Simulation summary

When vacancy-assisted Ge migration in zirconium mononitride (Fm-3m) (on the N sublattice, in a pair with one N vacancy) is calculated with r²SCAN (remark: not checked against measurements; activation energies built on it missed their lab check), the activation energy for migration in three dimensions is 3.39 eV and the E_saddle,max (solute hops) − E_min (solute–vacancy pair) is 3.39 eV.
When the reaction Hf(MeCp)(NH3)* → Hf(MeCp)* + NH3* on Hf/N-terminated HfN(100) is calculated with rev-vdW-DF2 (remark: this method puts whole depositions too far uphill), the ΔE of reaction with adsorbates at infinite separation is -0.24 eV.
When the recoil ejection of Hf from the surface of reconstruction of clean monoclinic HfO2(001) in which 2 Br were then put in place of O at 0.9 per nm² (kick along the outward normal to the Hf atom, which has 5 Hf-O and 1 Hf-Br bonds to the surface and lies 1.92 Å below the highest atom, 1.06 nm² cell at 0 K, one trajectory after a recoil of 14.96 eV, the departing fragment being the kicked atoms with any ligands that hung on them, less any that have broken away) is calculated with r2SCAN molecular dynamics (remark: may be off, as the trajectory didn't conserve energy well), the greatest force pulling the departing fragment back is 7.08 eV/Å and the upward displacement of the departing fragment at the peak retarding force is 2.49 Å.
We ran r2SCAN on PBEsol geometries on randomly distributed substitutional Ar on Sc sites in scandium trialuminide (Pm-3m) (c = 2.9/100 per lattice site, or 12% relative to Sc sites only) and found that its approximate relative contribution of scandium to the PDOS at EF is 67 %, its approximate relative contribution of aluminum to the PDOS at EF is 32 % and its approximate relative contribution of argon to the PDOS at EF is 1 %.
When an ordered monolayer of the phosphonic acid C11H26NO3P (R-PO(OH)2 → RPO3H* + ½ H2, R = 11-aminoundecyl) on bare (111)-oriented silver surface (1-molecule cell, 3.47 molecules/nm²) is calculated with rev-vdW-DF2 (remark: this kind of calculation missed its lab check; such changes were mostly too negative), the Φ_coated − Φ_uncoated is -1.19 eV.
We ran RPBE on r2SCAN geometries on vacancy-assisted vanadium migration in Ta2AlC (P6_3/mmc) (on the Al sublattice, in a pair with one Al vacancy) (remark: the same calculation in r2SCAN missed its lab check; diffusion in real samples may be far faster) and found that its Ea for diffusion, equilibrium cv, vs. bulk Al is 3.86 eV.
When a freestanding (112) thin film (t = 0.66 nm) of niobium phosphide (I4_1md) (6 atomic planes, different top and bottom terminations (top: Nb), ordered array of 3.4 Cl adatoms per nm² on the upper surface) is calculated with RPBE on rescaled r2SCAN geometries (remark: this method missed its lab check on elements' work functions), the average work function of the top and bottom surfaces is 4.48 eV.
When W diffusion along the coincidence interface of Mo(110) with Si-terminated 3C-SiC(111) (matched at 6:5 surface cells, rotated by 19.5°, SiC strained by 2.3% and 0.2%) is calculated with r²SCAN (remark: this method missed its lab check; an idealized interface), the substitutional tungsten energy relative to the most stable tungsten state there is 0.00 eV, the relative energy of the substitutional W–vacancy pair on Mo sites, referenced to the most stable W state there is 1.06 eV and the E(W interstitial or interstitialcy) − E(most stable W state there) is 2.00 eV.
We ran r2SCAN+rVV10 on rev-vdW-DF2 geometries on an ordered monolayer of the carboxylic acid C13H23F3O2 (R-COOH → RCOO* + H*, R = 12,12,12-trifluorododecyl, H* on a surface anion) on clean rutile TiO2(110) slab (2-molecule cell, 3.49 molecules/nm²) (remark: not checked against measurements; sensitive to the slab's thickness) and found that its monolayer formation energy per molecule from the uncoated substrate and the vapor (negative values favorable) is -2.74 eV.
When SiI3N(C(CH3)(NCH(CH3)2))(CH(CH3)2) adsorbed on Ni/Si-terminated NiSi(010) (axes b < a < c) is calculated with rev-vdW-DF2 (remark: the surface itself rearranges; a lower, chelated state may have been missed), the change in zero-point energy upon adsorption is -0.03 eV, the adsorbate net charge from Bader charge analysis is -0.01 e, the adsorbate-induced work function change, one adsorbate per 1.73 nm² is -0.60 eV and the highest harmonic vibrational frequency of the adsorbate is 3057 cm^-1.
We ran LAK on r2SCAN geometries on a Ga atom (bonded to 4 O; 2.50 Å from the defect) at an O vacancy holding two H (charge 0; as two H on metals; the missing O was bonded to 2 Ga and 1 Zn; nearest metals Ga at 1.8 Å, Ga at 1.9 Å, Zn at 2.5 Å, Ga at 2.6 Å and Zn at 3.2 Å) in a-InGaZnO (In:Ga:Zn = 1:3:6) (remark: such values missed their lab check; a learned potential made the glass) and found that its ⁷¹Ga C_Q is 18.8 MHz.
When an orthorhombic (Pca2_1) Hf0.5Zr0.5O2(001) ferroelectric capacitor with N-terminated TiN(111) electrodes at zero bias (8 cation planes thick, ordered alloy, rock-salt TiN strained to fit the film, abrupt single-domain model, polarization counted from cubic fluorite, with 1/2 O added and 1/2 H added for each outermost cation at its top interface, polarized toward the top interface, at the interface that the polarization points away from) is calculated with r2SCAN+rVV10 (remark: not checked against measurements; an electrode reconstructed), the area-normalised count of contacts from film oxygen to electrode titanium is 8.8 per nm², the minimum d(O–Ti) across the interface (film O, electrode Ti) is 1.96 Å, the mean separation of film O and electrode Ti atoms in contact across the interface is 2.11 Å, the area-normalised count of contacts from film hafnium to electrode titanium is 5.0 per nm², the minimum d(Hf–Ti) across the interface (film Hf, electrode Ti) is 3.13 Å and the mean separation of film Hf and electrode Ti atoms in contact across the interface is 3.51 Å.
We ran r²SCAN on a Ga atom (bonded to 5 O; 2.38 Å from the defect) at an O vacancy with two H 2.1 and 4.1 Å away (charge +2; as one H on metal and a hydroxyl; the missing O was bonded to 1 In and 2 Ga; the metals nearest to the vacant site are Ga at 2.4 Å, In at 2.5 Å, Ga at 2.6 Å, In at 3.2 Å and In at 3.3 Å) in amorphous In-Ga-Zn oxide (In:Ga:Zn = 3:2:1) (remark: not checked against measurements; a learned potential made the glass; without the cell's charged background, about 0.2 eV higher per unit of positive charge; with the core hole its sign may differ) and found that its initial-state chemical shift of the Ga 1s binding energy from its mean in the defect-free film is 0.33 eV and its initial-state contribution to the Ga 1s binding energy shift, referenced to the same atom with no defect present is 0.28 eV.
We ran rev-vdW-DF2 on the reaction Ru(cymene)(chd)* → Ru(cyclo[C(CH(CH2)(CH3))CHCHC(CH3)CHCH])(chd)* + H* on Ru(10-15) precovered with 5.9 O per nm² (1.69 nm² cell, chd: 1,3-cyclohexadiene, cymene: p-cymene) (remark: the layer rearranges into a higher form than its reference, and a lower one may exist; the search may have missed a lower arrangement of the layer) and found that its r(C···H) of the scissile bond in the transition structure is 1.53 Å, its magnitude of the imaginary frequency at the transition state in the rigid-slab approximation is 810 cm^-1, its net Bader charge of the adsorbate at the transition state is -0.26 e and its ZPE(TS) − ZPE(reactant state) is -0.12 eV.
We ran r2SCAN+rVV10 on NO adsorbed on fluorinated rutile SnO2(110) with 4.7 terminal and 4.7 bridging F per nm² (coverage 0.78 × 10¹⁴ cm⁻², molecular state) (remark: the gap nearly closes, so it's sensitive to the cell and method) and found that its Ec^nl contribution to E_ads is -0.10 eV, its change in zero-point energy upon adsorption is 0.04 eV and its highest harmonic wavenumber of the adsorbate is 2067 cm^-1.
We ran LDA on Ruddlesden-Popper Sr3Ti2O7 with 4 Ba for Sr in 2 formula units (lowest arrangement found, stress-free, space group I4/mmm, the ideal Ruddlesden-Popper cell's axes a ≤ b, single domain at 0 K and fixed strain) (remark: the same calculation in r2SCAN+rVV10 missed its lab check; a very soft mode makes the permittivity uncertain along one axis; functionals disagree over twofold along one direction; functionals disagree on whether it's polar) and found that its intermediate principal component of the diagonalized static dielectric tensor is 1060 and its static dielectric constant εs (largest principal component) is 1060.
When an unsupported 6-cation-layer ZrO2 (-111) slab cleaved from the monoclinic P21/c phase (each face with 2 H2O taken up, 2 Y-for-Zr substitution plus 1 O vacancy per 44 Å² cell, dopants at the surface) is calculated with LDA on r2SCAN+rVV10 geometries (remark: the same calculation in r2SCAN+rVV10 missed its lab check), the segregation energy ΔE_seg (zero for Y at the film centre, negative = more stable) is -0.829 eV per Y.
When the C_B–O_N complex in boron nitride (F-43m) (charge +1, spin 1/2, about C3v symmetry, nucleus: B with 4 N at 1.56 Å, 4.84 Å from the atom with the most spin, mean of 3 alike) is calculated with HSE06, the ¹¹B nuclear quadrupole coupling eQV_zz/h is -0.09 MHz, the spin density integrated over the atom's Voronoi cell is 0.002 electrons and the p-orbital spin population in the atom's PAW sphere is 0.001 electrons.
When a lone Au adatom on 1.5% biaxially compressed Ti(0001) is calculated with RPBE (remark: not checked against measurements), the lowest hopping diffusion barrier is 0.084 eV.
When the ligand transfer F* + Sn(acac)2 → acac* + SnF(acac), which hands acac to a top Mg atom (originally bonded to 5 F) on MgF2(110) (1.58 nm² cell) is calculated with r2SCAN+rVV10 (remark: not checked against measurements), the energy of the lowest-energy bound state located relative to the separated reactants is -2.87 eV and the reaction energy from the strongest-bound state located to the separated products is 2.29 eV.
When a single Na adatom on monolayer 1T-PtSe2 is calculated with HSE06+D3(BJ)//r2SCAN+rVV10 (remark: the same calculation in r2SCAN+rVV10 missed its lab check on metal adatoms; the program warned about an electronic state; may depend on the cell and k-mesh), the adsorption energy relative to the free atom (negative = bound) is -1.721 eV.
When a metal with a share of the trapped electrons at an O vacancy (charge 0) in a-InGaZnO (In:Ga:Zn = 5:1:3) is calculated with HSE06 on r2SCAN geometries (remark: such values missed their lab check; a learned potential made the glass), the gallium-71 quadrupolar coupling magnitude C_Q averaged across 5 sites where the atom is gallium is 18.3 MHz, the min abs(C_Q) of ⁷¹Ga for 5 sites with Ga as that atom is 13.3 MHz, the maximum magnitude of C_Q(⁷¹Ga) over 5 such Ga sites is 28.0 MHz and the 1σ spread in the absolute ⁷¹Ga quadrupole coupling constant C_Q across 5 sites where the atom is Ga is 5.8 MHz.
We ran ωB97M-V/SMD//B3LYP-D4 on the third transition state in the aqueous cleavage of the Si-Si bond of SiH(OH)-Si on an edge of a ten-atom cage cut from silicon and capped with H, as on a (100) face (a cluster model of silicon) by NH2O⁻ (3 further explicit waters, etchant at 1 mol/L, associative path; at this point: H transfer) and found that its intrinsic atomic orbital (IAO) charge on the Si center is 1.22 e and its net atomic charge of the leaving Si from IAO population analysis is -0.16 e.
We ran r2SCAN molecular dynamics on the recoil ejection of O from the surface of reconstructed F-terminated a-Al2O3 surface (PKA: O with 3 O–Al bonds to the surface, depth from topmost atom: 1.41 Å, direction: outward normal, cell: 1.11 nm², temperature: 0 K) (remark: not checked against measurements; a learned potential made the glass) and found that its estimated outward kinetic energy Ek retained by the oxygen atom after ejection by a recoil of 12.66 eV is 0.63 eV, its estimated outward kinetic energy Ek retained by the oxygen atom after ejection by a recoil of 13.19 eV is 1.48 eV and its estimated outward kinetic energy Ek retained by the oxygen atom after ejection by a recoil of 14.3 eV is 2.95 eV.